DFT results

Within r2SCAN on HSE06 geometries, Mg on B's site next to Mg on B's site in h-BN (P63/mmc) (at the measured lattice, charge -1, spin 1/2, about C1 symmetry, nucleus: Mg with 4 N at 1.92 to 2.27 Å, part of the defect, 1.92 Å from the atom with the most spin) (remark: this charge is never the stable one; the isotropic part lacks core polarization) is found to have an isotropic HFCC of magnesium-25 of 2.42 MHz and an anisotropic ²⁵Mg hyperfine coupling constant b (A∥ = a + 2b) of -1.57 MHz.
An O atom (bonded to 3 Ga; 3.55 Å from the defect) at interstitial H (charge -1; as H on metal; nearest metals Ga at 1.6 Å, Ga at 2.3 Å, Ga at 2.6 Å, Ga at 3.0 Å and Ga at 3.2 Å) in amorphous gallium zinc oxide with an atomic Ga:Zn ratio of 5:1 was studied in HSE06 on r2SCAN geometries (remark: such values missed their lab check; a learned potential made the glass; usually not the lowest form at this charge), where its C_Q(¹⁷O) equals 5.03 MHz.
The reaction SiH2Cl* → SiH2* + Cl* (decomposition of an adsorbed fragment; the group's Cl moves to a surface Si atom that is three or more bonds from its site, and its Si atom bonds to a surface Si atom that is two bonds from its site) at the two atoms of one dimer (Si-SiH2Cl and Si-Cl) on otherwise clean Si(001)-2×1 with one Ge atom in the nearest like top site not bonded to the site (2.36 nm² surface cell) was studied in r2SCAN+rVV10 (remark: not checked against measurements; a state with two lone dangling bonds may have a lower, spin-polarized form; the reference surface relaxed to a lower form), where its energy of the products relative to the reactants equals -0.60 eV.
A surface Zn atom (bonded to 3 S, and to N of the adsorbate; 0.2 Å below the adsorbate-free surface's top heavy atom) beside intact adsorbed aniline on bare zinc-blende ZnS(110) (at a coverage of 0.82/nm²) was studied in PBEsol ΔSCF on r2SCAN+rVV10 geometries (remark: its lab check passed, but had no case like this), where its ΔE_B(Zn 2p3/2) relative to the substrate line equals -0.18 eV.
Cu on Si's site in 4H-SiC (P63mc) (4H polytype, hexagonal (h) Si site, charge -2, 1 unpaired electron) was studied in r2SCAN meta-GGA (remark: rough, as its electronic state depends on the k-points; sensitive to a small gap between the defect's levels), where its k_stretch(Cu–C) for the 2 nearest C atoms equals 5.7 eV/Å², its Cu–C bond-stretching force constant k (3rd closest C atom) equals 5.1 eV/Å² and its Cu–C stretching force constant for the 4th nearest C atom equals 5.0 eV/Å².
the reaction NH3* → NH2* + H* on Ir(211) precovered with 9.1 NH per nm² (1.09 nm² cell) was studied in harmonic transition-state theory on optB88-vdW//rev-vdW-DF2 (remark: the same calculation in rev-vdW-DF2 missed its lab check on clean surfaces' barriers), where its base-10 logarithm of the forward reaction rate constant in s⁻¹ at 200 °C equals -0.6, its base-10 logarithm of the forward reaction rate constant in s⁻¹ at 300 °C equals 1.7, its base-10 logarithm of the forward reaction rate constant in s⁻¹ at 400 °C equals 3.4 and its common logarithm of the reaction probability per surface collision from the gas phase at 300 °C, layer blocking not included equals -7.1.
Within HSE06 hybrid DFT, near-interfacial oxygen vacancy in the Si2N2O/Si(001) system (a-Si2N2O, 0.3 Å from interface 1, 2-Si-bonded site, E_F at Si VBM, chemical potential from the O2 molecule) (remark: one site in one model; not converged with the cell's size; not checked against measurements) is found to have an E_form(q = +2) of 4.71 eV.
A nearest-neighbor V_Si–Al_Si pair in diamond cubic Si (Fd-3m) (energetically preferred configuration in each charge state) was studied in HSE06 hybrid DFT (remark: it may have changed its form), where its change in defect formation energy at -1.5% volumetric strain under hydrostatic deformation, charge state +1, Fermi level at the VBM equals -149 meV, its change in defect formation energy at -2% biaxial strain in the (001) plane, most favorable orientation, charge state +1, Fermi level at the VBM equals -246 meV, its change in defect formation energy at +2% biaxial strain in the (001) plane, most favorable orientation, charge state +1, Fermi level at the VBM equals 165 meV and its change in defect formation energy at -1% strain under uniaxial stress along [110] for charge state +1, most favorable orientation, Fermi level at the VBM equals -5 meV.
the reaction Rh(MeCp)(chd)* → Rh(cyclo[CH2CHCHCHCHCH])(MeCp)* + H* on Rh(100) (chd: 1,3-cyclohexadiene) was studied in harmonic transition-state theory on r2SCAN+rVV10//rev-vdW-DF2 (remark: the same calculation in rev-vdW-DF2 missed its lab check on barriers; a lower path, on which other bonds change too, may exist), where its log10 of the fraction of gas-phase collisions with the surface that lead to reaction at 300 °C equals 0.0.
The V_C–O complex in W2C (P-31m) (most favorable of the nonequivalent C sites, O surrounded by 4 W and 2 C, counting the cost of creating the vacancy, O supplied by H2O with H2 evolution, C chemical potential from its elemental phase) was studied in r2SCAN+rVV10 on rescaled r2SCAN geometries (remark: not checked against measurements), where its energy of solution ΔE_sol (ZPE not included) equals 1.28 eV and its dissolution energy with r2SCAN zero-point correction equals 1.10 eV.
an isolated slab with 8 metal-atom layers built from bulk ferroelectric Pca21 Hf0.5Zr0.5O2 in the (101) orientation (polar c axis, alternating Hf and Zr planes, 1×2 supercell, 3 F⁻ adsorbed on the positive surface and 3 O replaced by F on the negative surface per 74 Å² cell) was studied in r2SCAN+rVV10 (remark: not checked against measurements; includes the effect of the field from its faces' net charge; the bare film is only metastable), where its ΔE_rxn per surface charge pair for bare slab + HF → modified slab + H2O equals -3.531 eV.
Within HSE06-D3//r2SCAN+rVV10, octafluorocyclobutane adsorbed on a free monolayer of WS2 (not dissociated, surface concentration 0.72E14 cm-2) (remark: not checked against measurements) is found to have an adsorption energy (negative if bound) of -0.34 eV.
Within RPBE//rev-vdW-DF2, the reaction Ru(MeCp)2* + O* → Ru(MeCp)* + cyclo[C(CH3)(O)CHCHCHCH]* on Ru(0001) precovered with 7.5 O per nm² (surface cell area 1.59 nm²) (remark: only an estimate, as no saddle converged) is found to have an E_a relative to separately adsorbed reactants of 2.57 eV.
the gas-phase ion-pair formation e⁻ + VCl3(OtBu) → VCl2(OtBu)⁺ + Cl⁻ + e⁻ was studied in B2GP-PLYP-D3(BJ)//ωB97X-D3(BJ) (remark: not checked against measurements), where its thermochemical reaction threshold ΔE(0 K) equals 7.68 eV.
An N atom (in C12H33HfN4; bonded to 2 C and Hf, and to Ga of the surface) of reacted Hf(NEtMe)4 (turned into C12H33HfN4 (with H from the slab, on Ga and O)) on amorphous InGaZnO4 with 6.9 OH per nm² (coverage 0.43 per nm²) was studied in HSE06 ΔSCF on r2SCAN+rVV10 geometries (remark: its lab check passed, but had no case like this; one small patch, and a learned potential made the glass; the surface is metastable, as it has a lower form; other products may be lower), where its N 1s BE (vs. E_vac of the adsorbate-free surface, one-point calibration to experiment) equals 403.27 eV.
A Zn atom (with a share of the trapped electrons; neighbours O at 1.97, 2.07 and 2.14 Å; nearest metal In at 2.60 Å; 1.72 Å from the defect) at an O vacancy (charge 0; the missing O was bonded to 1 In and 2 Zn; nearest metals Zn at 1.7 Å, In at 1.8 Å, Zn at 2.4 Å, In at 3.5 Å and In at 3.5 Å) in amorphous In-Zn oxide (In:Zn = 2:1) was studied in LAK ΔSCF on r2SCAN geometries (remark: not checked against measurements; a learned potential made the glass; includes a lasting rearrangement of the glass), where its zinc 2p core-level binding energy minus its mean value in the film without defects equals 0.26 eV.